DFT results

Formula, Symmetry, System, Functional, Remark, ⁵⁷Fe isotropic HFC constant [MHz], ⁵⁷Fe dipolar hyperfine parameter A_dip (A∥ = A_iso + 2A_dip) [MHz]
diamond cubic Si, Fd-3m, "complex of substitutional Al and the Fe interstitial (Al_Si–Fe_i), charge +1, spin 2, about Cs symmetry, nucleus: Fe with 1 Al at 2.45 Å and 9 Si at 2.47 to 2.90 Å, part of the defect and with the most spin", PBEsol on HSE06 geometries, "transition-metal guests' couplings missed their lab check; the orbital term is left out, and may be large", -9.02, -0.59
wurtzite GaN, -, "complex of Fe on the Ga site and the H interstitial (Fe_Ga–H_i), charge +1, spin 5/2, about C3v symmetry, nucleus: Fe with 4 N at 1.91 to 2.21 Å, 1 H at 2.04 Å and 3 Ga at 2.65 Å, part of the defect and with the most spin", DD-PBE0 on HSE06 geometries, "transition-metal guests' couplings missed their lab check; the orbital term is left out, and may be large", -6.25, -0.32